Calculated properties

DFT (PBEsol) run on CaLaNi6Cu4 (P6/mmm) finished: ρ = 7.83 g/cm³, DOS at EF = 0.61 per eV per atom
r2SCAN+rVV10 run on Cd4AlPTe4 (F-43m) finished: ρ = 4.22 g/cm³, energy above the convex hull of competing phases = 244 meV atom⁻¹, cohesive energy = 2.58 eV atom⁻¹
r2SCAN meta-GGA run on Li2Y2FeS5 (P2_1/m) finished: ρ = 3.32 g/cm³, energy above the convex hull of competing phases = 33 meV atom⁻¹, cohesive energy = 4.86 eV atom⁻¹
r2SCAN+U run on Cr2OsO6 (P4_2/mnm) finished: ρ = 7.09 g/cm³, energy above the convex hull of competing phases = -21 meV atom⁻¹
r2SCAN meta-GGA run on phosphorus pentoxide (P2O5) (C222_1) finished: ρ = 2.40 g/cm³, energy above the convex hull of competing phases = 58 meV atom⁻¹, cohesive energy = 5.03 eV atom⁻¹ [lab value: P4O10 (H-form, R3c): density 2.3 g/cm³; P4O10 (phase not stated): cohesive energy 1612.8 kcal/mol (crystalline, atomization enthalpy at 298 K, thermochemical enthalpies)]
r2SCAN+rVV10 run on PtWSe4 (P2_1/m) finished: ρ = 8.96 g/cm³, energy above the convex hull of competing phases = 79 meV atom⁻¹, cohesive energy = 4.67 eV atom⁻¹, DOS at EF = 0.28 per eV per atom
r2SCAN+rVV10 run on SnSb2Se3S (Pnma) finished: ρ = 5.42 g/cm³, energy above the convex hull of competing phases = 20 meV atom⁻¹, cohesive energy = 3.23 eV atom⁻¹
r2SCAN meta-GGA run on CuGa2VN4 (Pm) finished: ρ = 5.39 g/cm³, energy above the convex hull of competing phases = 161 meV atom⁻¹, cohesive energy = 4.68 eV atom⁻¹, DOS at EF = 0.12 per eV per atom
r2SCAN meta-GGA run on CoGaGe2 (Cmcm) finished: ρ = 6.21 g/cm³, energy above the convex hull of competing phases = 167 meV atom⁻¹, cohesive energy = 3.77 eV atom⁻¹, DOS at EF = 0.29 per eV per atom
r2SCAN meta-GGA run on Sc3Co8Ni12P6 (Fm-3m) finished: ρ = 7.46 g/cm³, energy above the convex hull of competing phases = 87 meV atom⁻¹, cohesive energy = 4.88 eV atom⁻¹, DOS at EF = 0.44 per eV per atom
r2SCAN+rVV10 run on Li(CF4)3(PF6) (P-1) finished: ρ = 2.13 g/cm³, energy above the convex hull of competing phases = 41 meV atom⁻¹, cohesive energy = 4.25 eV atom⁻¹
r2SCAN meta-GGA run on LaFe2CAs (Cmcm) finished: ρ = 7.10 g/cm³, energy above the convex hull of competing phases = 336 meV atom⁻¹, cohesive energy = 5.15 eV atom⁻¹, DOS at EF = 0.49 per eV per atom
r2SCAN meta-GGA run on CaSiAs2S6 (P-1), no spin finished: ρ = 2.64 g/cm³, cohesive energy = 3.76 eV atom⁻¹
r2SCAN+U run on VTcO4 (I4_1md) finished: ρ = 5.62 g/cm³, energy above the convex hull of competing phases = -9 meV atom⁻¹, DOS at EF = 0.05 per eV per atom
r2SCAN meta-GGA run on Ga5C4 (P-1) finished: ρ = 3.10 g/cm³, energy above the convex hull of competing phases = 87 meV atom⁻¹, cohesive energy = 4.87 eV atom⁻¹, DOS at EF = 0.19 per eV per atom
r2SCAN meta-GGA run on TaRe2Al (Fm-3m) finished: ρ = 15.80 g/cm³, energy above the convex hull of competing phases = 146 meV atom⁻¹, cohesive energy = 6.95 eV atom⁻¹, DOS at EF = 0.76 per eV per atom